Calculated properties

According to DFT (r2SCAN), a (1 1 0) slab of K2 S2 Zn1 in #72 has an E<sub>surf</sub> of 0.3 J/m².